When BaSrTi2O6 (P4mm) (+2.4% uniaxial strain along [100], other dimensions held) is calculated with r2SCAN+D3(BJ), the lowest ω_opt(Γ) (< 0 if imaginary) is -218.1 cm^-1.
When ordered Ge0.25Si0.75 (R3m) ((0001) in-plane biaxial strain of +2%) is calculated with PBE, the V/N is 22 Å³/atom.
When Cu3TeS3Cl (R3m) is calculated with PBE, the m_e* is 0.37 m_e.
We ran PET-OMat-S (machine-learned potential) on In2ZnCe2Li (P-6m2) and found that its isotropic shear modulus μ (Hill approximation) is 29.02 GPa, its modulus of elasticity (Hill average) is 72.48 GPa, its C11 is 87.67 GPa, its C12 is 37.31 GPa, its C13 is 26.89 GPa and its C33 is 77.52 GPa.